Computed values

Zn₂SiO₄ glass, reaction Si-O + H2 → Si-H + H-O of one molecule with one Si-O bond, one scissile bond (1.62 Å, chosen for a low TS), attacked Si center bound to 4 O, leaving-group O to 1 Si and 2 Zn at 120° and 141° to the scissile bond
functional: rev-vdW-DF2 on r2SCAN+rVV10 geometries
remark: not checked against measurements; a learned potential made the glass; the search is unsure in glasses with a metal
relative energy ΔE of the reactant complex (free gas + empty glass = 0): 0.59 eV

SrTiO₃ glass, reaction Sr-O + H2 → Sr-H + H-O of one molecule with one Sr-O bond, at a 2.47 Å bond chosen for low product energy, attacked Sr: 8 O, leaving O: 1 Ti + 2 Sr at 102° and 117° to the bond
functional: r2SCAN+rVV10
remark: not checked against measurements; a learned potential made the glass; other bonds change too; the search is unsure in glasses with a metal
relative energy ΔE of the reactant complex (free gas + empty glass = 0): 0.30 eV

ZrO₂ glass, reaction Zr-O + H2S → Zr-SH + H-O of one molecule with one Zr-O bond, for cleavage of one 2.01 Å bond selected for a low transition-state energy, where the attacked Zr has 6 O neighbors and the departing O has 3 Zr neighbors, with angles of 99° and 151° to the bond at that O
functional: r2SCAN+rVV10
remark: not checked against measurements; a learned potential made the glass; other bonds change too; the search is unsure in glasses with a metal
relative energy ΔE of the reactant complex (free gas + empty glass = 0): 1.12 eV

a-Si:H with 10 at.% H (H₁₂Si₁₀₈ model), reaction Si-Si + H2S → Si-SH + H-Si of one molecule with one Si-Si bond, at a 2.36 Å bond chosen as representative, where the Si under attack is bound to 4 Si and the departing Si to 4 Si, the latter's back bonds at 88°, 102° and 111° to the bond
functional: r2SCAN+rVV10
remark: not checked against measurements; a learned potential made the glass; other bonds change too; some cells of the glass have a lower form
relative energy ΔE of the reactant complex (free gas + empty glass = 0): 2.35 eV

Hf₂Si₂O₅N₂ glass, reaction Si-O + HCl → Si-Cl + H-O of one molecule with one Si-O bond, at one 1.6 Å bond picked for a low transition state and for a low product, with the attacked Si bonded to 3 O and 1 N, and the leaving O to 1 Si and 1 Hf at an angle of 137° to the bond
functional: r2SCAN+rVV10
remark: not checked against measurements; a learned potential made the glass; the search is unsure in glasses with a metal
relative energy ΔE of the reactant complex (free gas + empty glass = 0): 0.13 eV

As₂Se₃ glass, reaction As-Se + H2 → As-H + H-Se of one molecule with one As-Se bond, at one 2.46 Å bond picked as typical, with the attacked As bonded to 3 Se, and the leaving Se to 1 Se and 1 As at an angle of 108° to the bond
functional: r2SCAN on r2SCAN+rVV10 geometries
remark: not checked against measurements; a learned potential made the glass
relative energy ΔE of the reactant complex (free gas + empty glass = 0): 0.63 eV

GeSe₂ glass, reaction Se-Se + H2 → Se-H + H-Se of one molecule with one Se-Se bond, at one typical 2.34 Å bond, attacked Se bonded to 1 Se and 1 Ge, leaving Se bonded to 1 Se and 1 Ge at 102° to the bond
functional: r2SCAN on r2SCAN+rVV10 geometries
remark: not checked against measurements; a learned potential made the glass
relative energy ΔE of the reactant complex (free gas + empty glass = 0): 0.21 eV

non-crystalline SiOₓ of composition x = 1.5 (Si₄₄O₆₆ cell), reaction Si-O + HCl → Si-Cl + H-O of one molecule with one Si-O bond, at one Si–O bond (1.66 Å) chosen for its low-lying transition state, where the attacked Si has 3 O and 1 Si neighbors and the leaving O has 2 Si neighbors and a bond angle of 121°
functional: PBE0-D3(BJ) on r2SCAN+rVV10 geometries
remark: not checked against measurements; the glass is a bond-switching model
relative energy ΔE of the reactant complex (free gas + empty glass = 0): -0.07 eV

borosilicate glass (BSG) with 4 B atoms per 15 Si atoms (Si₃₀B₈O₇₂ cell), reaction B-O + H2 → B-H + H-O of one molecule with one B-O bond, one site chosen for a low-lying TS, bond length 1.37 Å, attacked B neighbors: 3 O, leaving O neighbors: 1 B + 1 Si, B–O–Si angle: 125°
functional: r2SCAN+rVV10
remark: not checked against measurements; the glass is a bond-switching model
relative energy ΔE of the reactant complex (free gas + empty glass = 0): -0.07 eV

SnO₂ glass, reaction Sn-O + CH3OH → Sn-OCH3 + H-O of one molecule with one Sn-O bond, one scissile bond of 2.09 Å chosen for a low-energy product, 6 O around the attacked Sn, 3 Sn around the leaving O at 106° and 124° to the scissile bond
functional: r2SCAN on r2SCAN+rVV10 geometries
remark: not checked against measurements; a learned potential made the glass; other bonds change too; the search is unsure in glasses with a metal
relative energy ΔE of the reactant complex (free gas + empty glass = 0): 1.00 eV

TiSi₂O₆ glass, reaction Si-O + NH3 → Si-NH2 + H-O of one molecule with one Si-O bond, for cleavage of one typical Si–O bond of length 1.6 Å, Si center bound to 4 O, departing O bound to 1 Si and 2 Ti, angles at O of 100° and 151° to the bond
functional: PBE0-D3(BJ) on r2SCAN+rVV10 geometries
remark: not checked against measurements; a learned potential made the glass; other bonds change too; the search is unsure in glasses with a metal; includes a lasting rearrangement of the glass
relative energy ΔE of the reactant complex (free gas + empty glass = 0): -0.35 eV

ZnSnO₃ glass, reaction Zn-O + H2 → Zn-H + H-O of one molecule with one Zn-O bond, at one representative 1.99 Å Zn–O bond, attacked Zn coordinated by 4 O, leaving O by 4 Zn at 90°, 109° and 113° to that bond
functional: rev-vdW-DF2 on r2SCAN+rVV10 geometries
remark: not checked against measurements; a learned potential made the glass; the search is unsure in glasses with a metal
relative energy ΔE of the reactant complex (free gas + empty glass = 0): 1.30 eV